Simulation summary

Formula, Case, Method, Remark, Result
"hydroxylated monoclinic HfO2(-111), with 2.3 terminal OH and 2.3 bridging OH per nm²", "N atom (in C3H8HfN; bonded to 2 C and Hf) of the adsorbed product of the step O-H* + (O)2Hf(NEtMe)2* → (O)3Hf(NEtMe)* + HNEtMe (earlier: Hf(NEtMe)4 binds at O-H and loses NEtMe as HNEtMe, then the grafted group loses NEtMe as HNEtMe to another O-H), coverage 0.76 per nm²", r2SCAN ΔSCF on r2SCAN+rVV10 geometries, "its lab check passed, but had no case like this; the product may have lower forms", N 1s core-electron binding energy (CEBE) from the adsorbate-free substrate's vacuum level on a scale anchored to one measured line 402.84 eV
bare W(110) surface, "N atom (bonded to H and 2 C, and to W of the surface) of intact adsorbed imidazole, θ = 0.88 nm⁻²", r2SCAN ΔSCF on r2SCAN+rVV10 geometries, "its lab check passed, but had no case like this", N 1s core-electron binding energy (CEBE) from E_F on a scale anchored to one measured line 399.77 eV
hydrogen-passivated Si(100)-2×1 surface with a single H on every dimer atom, "N atom (in C6H19AlN3; bonded to H, 2 C and Al) of reacted Al(NMe2)3 (turned into C6H19AlN3 (with H from the slab, on Si)), θ = 0.85 nm⁻²", r2SCAN ΔSCF on r2SCAN+rVV10 geometries, "its lab check passed, but had no case like this; other products may be lower", N 1s core-electron binding energy (CEBE) from the adsorbate-free substrate's vacuum level on a scale anchored to one measured line 405.54 eV
β-Si₃N₄(0001) slab terminated by 6.0 NH₂ and 6.0 NH per square nanometer of surface, "surface N atom (bonded to 2 H and Si, and to Al of the adsorbate; donating an H bond to N; level with the adsorbate-free surface's top heavy atom; one of 2 alike) beside the adsorbed product of the step N-AlMe2* + NH3 → N-AlMe(NH2)* + CH4 (earlier: AlMe3 monomer binds at N-H and loses Me as CH4), θ = 0.67 nm⁻²", HSE06 ΔSCF on r2SCAN+rVV10 geometries, "its lab check passed, but had no case like this; the product may have lower forms", N 1s core-electron binding energy (CEBE) from the adsorbate-free substrate's vacuum level on a scale anchored to one measured line 402.85 eV; N 1s binding energy shift relative to the substrate peak 2.41 eV